According to BEEF-vdW, a Ba-on-Sr substitution (Ba_Sr) in KNb₃O₉Sr₂ (space group P-3m1) (1 of 4 replaced) (remark: doubtful: it includes the strain energy of another functional's geometry) has a substitution energy E_sub of -0.02 eV.
At the HSE06 level, a Mn-on-Fe substitution (Mn_Fe) in L12 FePd₃ (1 of 8 replaced) (remark: doubtful: it includes the strain energy of another functional's geometry) shows a substitution energy E_sub of -0.62 eV.
According to SG4, a neutral H interstitial in HfNbTi3C5 (space group R3m) (40-atom cell, from the pure elements) (remark: doubtful: it includes the strain energy of another functional's geometry) has an E_f of 0.62 eV.
According to PBEsol, a neutral Se monovacancy (V_Se) (5-fold site) in La₃ScSe₈Sr₃ (space group R-3m) (supercell of 30 atoms) has a near-Fermi-level density of states (DOS, window half-width ≈ 0.4 eV) of 0.477 states/eV per atom.